{"formula": "sapphire (aluminium oxide)", "case": "iridium-for-aluminum substitution (IrAl), charge +1, spin 1/2, about C3 symmetry, nucleus: Ir with 6 O at 1.97 to 1.99 Å, part of the defect and with the most spin", "xc": "HSE06", "net spin on the atom (in its Voronoi cell) [electrons]": 0.717, "net s spin on the atom (in its PAW sphere) [electrons]": 0.045, "net p spin on the atom (in its PAW sphere) [electrons]": 0.006, "net d spin on the atom (in its PAW sphere) [electrons]": 0.715, "net f spin on the atom (in its PAW sphere) [electrons]": 0.001}
{"formula": "bare InP(110)", "case": "W atom (in F5W; bonded to 5 F, and to P of the surface) of the adsorbed product of the step WF6 → WF5* + F*, coverage 0.68 per nm²", "xc": "r²SCAN on r²SCAN+rVV10 geometries", "remark": "the product may have lower forms; less sure, as electrons probably drifted into a level that the hole pulls down", "Bader charge of W (with the core hole, counting its charge) [e]": 2.61, "adsorbate's gain of Bader electrons with the core hole (which overstates the charge transfer)": 1.03}
{"formula": "Ta interstitial in a-In2O3", "case": "EF at midgap", "xc": "r2SCAN", "remark": "not checked against measurements; a learned potential made the glass; the cell was lower at charge +3 and +4, which isn't counted", "most stable charge state [e]": 5}
{"formula": "P42/nmc-phase ZrO2 whose cation sites are 12.5% Eu and whose O sites are 3.12% vacant, the vacancies compensating the dopant", "case": "cell and ions relaxed to zero stress, single Zr28Eu4O62 SQS cell", "xc": "r²SCAN+rVV10", "density [g/cm³]": 6.300}
{"formula": "(101) surface of α-cristobalite SiO2 with 4.9 Q³ silanols/nm²", "case": "band of the antisymmetric Mo-Cl stretch of Cl bonded to Mo (the higher in wavenumber of 2 such; one mode per cell) at the reacting site before the step O-MoCl4* + AlEt3 → O-MoEtCl3* + AlEt2Cl (earlier: MoCl5 binds at O-H and loses Cl as HCl), lateral cell size 1.6 nm²", "xc": "rev-vdW-DF2", "mean length of the stretching bonds [Å]": 2.254}
{"formula": "4H-SiC", "sg": "P63mc", "case": "Sc on Si's site next to vanadium (V, which isn't a vacancy) on Si's site, in its lowest form at each charge", "xc": "DD-r²SCAN", "remark": "its two charges lie on unlike sites or axes; not checked against measurements", "transition level above valence band (0/-1) [eV]": 1.78, "pressure coefficient of the transition level's height above the valence band (0/-1) [meV/GPa]": 14, "pressure coefficient of the transition level's depth below the conduction band (0/-1) [meV/GPa]": -11}
{"formula": "aqueous [Ge(C2H3NO2)(OH)3]⁻", "case": "trigonal bipyramidal, singlet, ligand bound by 1 O on N and 1 carbonyl O; ligand, in any protonation state: acetohydroxamate", "xc": "B3LYP-D4/C-PCM with 12 explicit outer waters", "mean bond length from Ge to the ligand's O on N [Å]": 1.854, "mean bond length from Ge to the ligand's carbonyl O [Å]": 1.970, "mean bond length from Ge to hydroxide [Å]": 1.822, "number of hydrogen bonds donated to the outer waters": 3, "number of hydrogen bonds accepted from the outer waters": 8}
{"formula": "O interstitial near the o-Hf0.5Zr0.5O2(100)/a-SiO2 interface", "case": "0.1 Å into the orthorhombic Hf0.5Zr0.5O2 from interface 1, bonded to 2 Hf + 1 Zr at charge +1, bonded to 1 Hf + 1 Si + 1 Zr at charge -2", "xc": "HSE06", "remark": "one site in one model; a metastable level; the defect moves or rebonds away from this site; this method missed its lab check; includes rebonding", "vertical level above valence band of orthorhombic Hf0.5Zr0.5O2 (charge -1 to -2) [eV]": 3.90, "relaxation energy after the vertical transition (charge -1 to -2) [eV]": 2.37, "mass-weighted displacement ΔQ between the charge states (-1/-2) [amu^½ Å]": 6.5}